{"compound": "hexagonal tantalum diboride", "system": "vanadium substituting for Ta, 1-in-8 replacement", "method": "WC", "density of states within about 0.4 eV of the Fermi energy [states/eV per atom]": 0.327}
{"compound": "LiLa3Ti4O12", "space_group": "Cm", "system": "neutral O vacancy (site 8 of 8), 40-atom cell", "method": "r2SCAN+rVV10", "density of states within about 0.4 eV of the Fermi energy [states/eV per atom]": 0.368}
{"compound": "ZrTiVN3", "space_group": "P3m1, No. 156", "method": "PBEsol", "density of states within about 0.4 eV of the Fermi energy [states/eV per atom]": 0.547}
{"compound": "La4PdNi", "space_group": "P4/mcc, No. 124", "method": "PBEsol", "density of states within about 0.4 eV of the Fermi energy [states/eV per atom]": 1.162}
{"compound": "TaSi3C4", "space_group": "Amm2, No. 38", "system": "neutral Si vacancy (V_Si) (site 1 of 2), cell size N_atoms = 32", "method": "HSE06", "remark": "doubtful: the average over energy may be far from the value at the Fermi level itself, and can even change the other way", "density of states within about 0.4 eV of the Fermi energy [states/eV per atom]": 0.039}
{"compound": "V3GaC", "space_group": "Cmcm, No. 63", "system": "Si substituting for C (Si_C), 1-in-6 replacement", "method": "HSE06", "density of states within about 0.4 eV of the Fermi energy [states/eV per atom]": 0.401}
{"compound": "Cr2B", "space_group": "I4/mcm", "system": "C substituting for B, 1 in 8", "method": "HSE03", "density of states within about 0.4 eV of the Fermi energy [states/eV per atom]": 0.529}
{"compound": "CaLaZn", "space_group": "I4mm, No. 107", "system": "neutral La-on-Ca antisite (La_Ca), cell size N_atoms = 27", "method": "HSE06", "density of states within about 0.4 eV of the Fermi energy [states/eV per atom]": 0.762}
{"compound": "Ni2CuAl", "space_group": "I4/mmm, No. 139", "method": "PBEsol", "density of states within about 0.4 eV of the Fermi energy [states/eV per atom]": 0.406}
{"compound": "Cu3In", "space_group": "Immm, No. 71", "method": "HSEsol", "density of states within about 0.4 eV of the Fermi energy [states/eV per atom]": 0.213}
{"compound": "La5Ga2Sn", "space_group": "I4/mcm, No. 140", "system": "neutral La vacancy (V_La) (14-fold site), cell size N_atoms = 32", "method": "BEEF-vdW", "density of states within about 0.4 eV of the Fermi energy [states/eV per atom]": 1.205}
{"compound": "Ta6WMo5", "space_group": "Immm, No. 71", "system": "Sc substituting for Ta (Sc_Ta) (next to 7 Mo and 1 W), 16.7% Sc-doped", "method": "optB86b-vdW", "density of states within about 0.4 eV of the Fermi energy [states/eV per atom]": 0.996}
{"compound": "Au3Cu", "space_group": "Pm-3m", "system": "Sn substituting for Au, 1 in 24", "method": "HSE06", "density of states within about 0.4 eV of the Fermi energy [states/eV per atom]": 0.248}
{"compound": "Hf6InAl", "space_group": "P4/mmm", "system": "Cd substituting for Al, 1 in 4", "method": "r2SCAN", "density of states within about 0.4 eV of the Fermi energy [states/eV per atom]": 0.781}
{"compound": "VTaCSi", "space_group": "P-3m1, No. 164", "method": "HSE06", "density of states within about 0.4 eV of the Fermi energy [states/eV per atom]": 0.293}
{"compound": "Ba3LaSn2O9", "space_group": "P-3m1, No. 164", "system": "neutral O vacancy (V_O) (6-fold site), cell size N_atoms = 30", "method": "r2SCAN", "density of states within about 0.4 eV of the Fermi energy [states/eV per atom]": 0.000}
{"compound": "Ti3Ir2NiInAl2", "space_group": "Amm2", "system": "neutral Al vacancy, 27-atom cell", "method": "r2SCAN+rVV10", "density of states within about 0.4 eV of the Fermi energy [states/eV per atom]": 0.488}
{"compound": "TaAu4", "space_group": "I4/mmm, No. 139", "method": "MS1", "density of states within about 0.4 eV of the Fermi energy [states/eV per atom]": 0.451}
{"compound": "Fe9PtNi2", "space_group": "P4/mmm, No. 123", "method": "r2SCAN", "density of states within about 0.4 eV of the Fermi energy [states/eV per atom]": 0.674, "near-E_F spin polarization [%]": -61.29, "max. atomic spin moment m_s [μB]": 2.970}
{"compound": "Zr3Ir2RhAl3", "space_group": "P31m, No. 157", "system": "neutral interstitial C (C_i), cell size N_atoms = 27", "method": "HISS", "density of states within about 0.4 eV of the Fermi energy [states/eV per atom]": 0.402}
{"compound": "MgY3O", "space_group": "R-3m, No. 166", "system": "Cd substituting for Mg (Cd_Mg), 1-in-7 replacement", "method": "HSE06", "density of states within about 0.4 eV of the Fermi energy [states/eV per atom]": 0.437}
{"compound": "ZrIrAs", "space_group": "Imm2, No. 44", "system": "neutral Zr vacancy (V_Zr) (16-fold site), cell size N_atoms = 24", "method": "PBEsol", "density of states within about 0.4 eV of the Fermi energy [states/eV per atom]": 0.528}
{"compound": "RhPt", "space_group": "I41/amd, No. 141", "system": "neutral Pt-on-Rh antisite (Pt_Rh), cell size N_atoms = 32", "method": "r2SCAN", "density of states within about 0.4 eV of the Fermi energy [states/eV per atom]": 1.534}
{"compound": "HfCoSi", "space_group": "P4/nmm, No. 129", "system": "neutral Hf vacancy (V_Hf), cell size N_atoms = 24", "method": "PBEsol", "density of states within about 0.4 eV of the Fermi energy [states/eV per atom]": 0.672}
{"compound": "Au2CuZn4", "space_group": "R-3m, No. 166", "method": "LDA", "remark": "doubtful", "density of states within about 0.4 eV of the Fermi energy [states/eV per atom]": 0.246}
{"compound": "Mg4NiRhCo2Sb4", "space_group": "I222, No. 23", "method": "HSE06", "density of states within about 0.4 eV of the Fermi energy [states/eV per atom]": 0.264, "near-E_F spin polarization [%]": 4.53, "max. atomic spin moment m_s [μB]": 1.652}
{"compound": "TaW3S2Se6", "space_group": "P-6m2, No. 187", "system": "Sb substituting for Se (Sb_Se) (site 2 of 3), 4.17% Sb-doped", "method": "optB88-vdW", "density of states within about 0.4 eV of the Fermi energy [states/eV per atom]": 0.309}
{"compound": "Sn4SeS4", "space_group": "I4/m, No. 87", "method": "r2SCAN", "density of states within about 0.4 eV of the Fermi energy [states/eV per atom]": 0.373, "ΔH_mix relative to Sn4S5 (I4/m) and Sn4Se5 (I4/m) [meV atom⁻¹]": -2.103}
{"compound": "LaYPdCu", "space_group": "F-43m, No. 216", "system": "Ni substituting for Cu (Ni_Cu), 1-in-8 replacement", "method": "r2SCAN+rVV10", "density of states within about 0.4 eV of the Fermi energy [states/eV per atom]": 0.696}
{"compound": "La2Pt3Al4Sn", "space_group": "P-4m2, No. 115", "system": "neutral Al vacancy (V_Al) (site 3 of 3), cell size N_atoms = 30", "method": "optPBE-vdW", "density of states within about 0.4 eV of the Fermi energy [states/eV per atom]": 0.636}
{"compound": "Zr3Ti2Sb3", "space_group": "P63/mcm, No. 193", "system": "W substituting for Ti (W_Ti), 1-in-8 replacement", "method": "PBEsol", "density of states within about 0.4 eV of the Fermi energy [states/eV per atom]": 0.903}
{"compound": "Pd3Se4", "space_group": "C2/m, No. 12", "method": "PBEsol", "density of states within about 0.4 eV of the Fermi energy [states/eV per atom]": 0.487, "isotropic shear modulus μ (Hill approximation) [GPa]": 26.04, "VRH-averaged elastic modulus E [GPa]": 71.52, "Poisson's ratio (Voigt–Reuss–Hill average)": 0.374, "longitudinal acoustic velocity (polycrystalline average) [km/s]": 4.024, "transverse acoustic velocity v_T in polycrystalline form [km/s]": 1.808}